Simulation summary

SrIn8 intermetallic (I4/mmm, tetragonal), (1 0 0) face, 14.7 Å film by HSE -> vacuum work function 3.82 eV
zirconium cobalt silicide (ZrCoSi) (P21/m, monoclinic), (0 1 0) face, 3.8 Å film by r²SCAN -> average nearest-neighbor distance 2.373 Å, slab thickness between the outermost nuclei 3.533 Å, shortest interatomic distance d_min 2.273 Å
Sc4RhAu2Ag (R-3m), (11-20) surface, 7.1 Å film by r²SCAN -> γ_surf 1.22 J/m²
Ti2Rh intermetallic (I4/mmm, tetragonal), Ga at the Rh position, 1 in 9 by vdW-DF-cx (remark: doubtful: it includes the strain energy of another functional's geometry) -> substitution energy E_sub 1.26 eV
zircon-type ZrSiO4, Li at the Si position, 1 in 6 by GGA-PBEsol -> net spin magnetic moment per cell 3 μ_B, largest atomic spin magnetic moment 0.458 μ_B
TaV8Mo intermetallic (C2/m, monoclinic) by HSE -> E_form -0.02 eV per atom
yttrium silver selenide (YAgSe2) (P2/m, monoclinic) by GGA-PBEsol -> direction-averaged optical dielectric constant 8.639, zero-frequency electronic refractive index (directional average) 2.939
Y2Cu4Al3Ga intermetallic (Amm2, orthorhombic) by GGA-PBEsol -> E_form -0.39 eV per atom
La2AsTe(1 1 0) slab (P4/mmm, tetragonal), 9.4 Å film by HSE03 (remark: doubtful) -> vacuum work function 2.90 eV
BiSb3Se4Te2 (Cm, monoclinic) by rev-vdW-DF2 -> E_form -0.22 eV per atom
lithium magnesium hydride (LiMgH3) (R-3, rhombohedral) by r²SCAN -> E_form -0.34 eV per atom
wurtz-stannite GaCd2AgS4, Ni at the Ga position, 1 in 4 by N12 -> net spin magnetic moment per cell 2.999 μ_B, largest atomic spin magnetic moment 1.323 μ_B
Pd4Au4Bi (I4/mmm) by r2SCAN+SOC -> cell volume per atom 17.1 A^3/atom
bismuth aluminum oxide (BiAlO3), (100)-oriented slab, about 8 Å thick (on the ordered crystal's own axes), with La for the outermost Bi by HLE17 -> EA 4.76 eV
ScPdNi2 (P4/mmm) by EV93 -> density of states within about 0.4 eV of the Fermi energy 0.832 states/eV per atom, largest atomic spin magnetic moment 0.275 μ_B
hafnium telluride (Hf2Te3) (R-3, rhombohedral) by GGA-PBEsol -> density of states within about 0.4 eV of the Fermi energy 0.461 states/eV per atom
CrIr2, (001) film, about 8 Å thick ({0001} on the underlying hexagonal axes), with Au for the outermost Ir by r²SCAN -> magnetic moment per atom 0.88 μB per atom
gadolinium boride (GdB4) (P4/mbm, tetragonal), C at the B position (site 3 of 3), 1 in 32 by PET-OMat-S (machine-learned potential) -> substitution energy E_sub 1.38 eV
barium tin telluride (BaSn2Te3) (C2/c, monoclinic), (0 1 0) face, 9.9 Å film by PET-OMat-S (machine-learned potential) -> γ_surf 0.18 J/m²
RhPd intermetallic, (0001)-oriented slab, about 9 Å thick ({0001} on the underlying hexagonal axes), with Au for the outermost Pd by PBEsol+SOC -> vacuum work function 5.27 eV
K2ScBiTe4 (P2/m), Pb substituting for Bi, 1 in 4 by PET-OMat-S (machine-learned potential) -> substitution energy E_sub 0.03 eV
ZrPd3 intermetallic (I4/mmm, tetragonal), (1 0 0) face, 7.9 Å film by SOGGA -> γ_surf 2.26 J/m²
Y6Ge2SbSe3 (P-1, triclinic), S at the Se position (site 2 of 2), 1 in 12 by GGA-PBEsol -> substitution energy E_sub -0.25 eV
B2NP(1 0 0) slab (P-4m2, tetragonal), 13.0 Å film by LDA -> valence band maximum below the vacuum level 5.16 eV